{"formula": "CrU2N3", "sg": "Immm, no. 71", "case": "(010) surface, 5.5 Å thick", "xc": "DFT (PBEsol)", "remark": "doubtful", "magnetization M [Bohr magnetons per atom]": 0.77}
{"formula": "Ni13V2", "sg": "P-1, no. 2", "case": "(100) surface, 8.5 Å thick", "xc": "DFT (PBEsol)", "computed E_gap [eV]": 0.00}
{"formula": "La2Pt4NiGa3", "sg": "C222", "case": "Si substituting for Ga (5-fold site), 1 in 9", "xc": "OFR2", "average DOS within approximately ±0.4 eV of the Fermi level [states/eV per atom]": 0.641}
{"formula": "SnCdCu2Te4", "sg": "I-42m, no. 121", "case": "Mn_Cu, 10% Mn doping", "xc": "DFT (r2SCAN)", "remark": "doubtful: the moment doesn't fit the electron count, so bands are partly filled on this k-mesh", "total magnetic moment per cell [μB]": 4.75, "largest local spin magnetic moment μ_spin [μB]": 4.442}
{"formula": "GaZnRu2Sc4", "sg": "R-3m, no. 166", "case": "(11-20) surface, 9.1 Å thick", "xc": "DFT (PBEsol)", "surface formation energy [J/m2]": 1.56}
{"formula": "YSc5P6", "sg": "C2/m", "xc": "DFT (PBEsol)", "average DOS within approximately ±0.4 eV of the Fermi level [states/eV per atom]": 0.146}
{"formula": "BSe (boron monoselenide)", "case": "neutral B_Se in a sheet, calculated in a cell of 36 atoms", "xc": "DFT (r2SCAN)", "vertical distance between the top and bottom atoms [Å]": 3.558, "mean outward relaxation of the nearest neighbours around the defect [Å]": -0.160, "maximum host-atom displacement Δr_max [Å]": 0.168}
{"formula": "2H-WSe2", "sg": "P63/mmc", "case": "Ge substituting for W, 1 in 18", "xc": "HSE06+D3(BJ)", "ΔE_sub [eV]": 4.52}